Calculated properties

## orthorhombic AlSrNaF6 (Pna2_1)
DFT (r2SCAN) results
distance to the convex hull: 0.0 meV atom⁻¹
cohesive energy per atom: 5.14 eV/atom
ρ: 3.70 g/cc

## K3CrPu2Se6 (C2/m)
r2SCAN+rVV10 results
mean Bader basin volume V_Bader of K: 21.4 Å^3
mean Bader basin volume V_Bader of Cr: 11.8 Å^3
mean Bader basin volume V_Bader of Pu: 21.6 Å^3
mean Bader basin volume V_Bader of Se: 35.8 Å^3

## monoclinic ZnPtPd3 (C2/c)
DFT (r2SCAN) results
bare plasma frequency ω_pl: 3.16 eV
rms Fermi velocity ⟨v_F²⟩^(1/2): 2.11 ×10⁵ m/s
figure of merit ρ_0λ: 13.2 ×10⁻¹⁶ Ω m²
lowest free-carrier plasma energy: 2.60 eV
largest intraband plasma frequency: 3.72 eV
ρ_0λ along the best axis: 10.1 ×10⁻¹⁶ Ω m²

## tetragonal AlGa2Ag3Se6 (I-4)
DFT (r2SCAN) results
valence-band separation E_v1 − E_v2: 0.10 eV

## tetragonal Pd2Rh4Sc2B (I4/mmm)
DFT (r2SCAN) results
density of states at the Fermi energy: 0.72 per eV per atom

## rhombohedral ZnRh4ZrSc2 (R-3m)
DFT (r2SCAN) results
shear modulus of elasticity: 61.5 GPa
elastic modulus: 164 GPa
Poisson's ratio: 0.33
ρ: 8.56 g/cc
K: 165 GPa
elastic anisotropy index Aᵁ: 0.02

## tetragonal CrGeON (P4/mmm)
DFT (r2SCAN) results
Ge quadrupolar coupling constant C_Q (absolute value): 32.7 MHz
highest pure quadrupole resonance frequency of germanium: 5.44 MHz
EFG tensor eigenvalue V_zz for O: 1.77 ×10²¹ V/m²
asymmetry parameter of the electric field gradient at O: 0.00
O quadrupolar coupling constant C_Q (absolute value): 1.09 MHz
highest pure quadrupole resonance frequency of oxygen: 0.328 MHz

## PtRu2O6 (P-3m1)
DFT (r2SCAN) results
m*_DOS (electrons): 2.2 m0
CB effective density of states at room temperature: 8.1e+19 cm^-3
separation between the lowest conduction band and the next one of the same spin: 0.09 eV
hole effective mass: 2.3 m0
effective hole mass for density of states calculations: 4.2 m0
N_V (300 K): 2.1e+20 cm^-3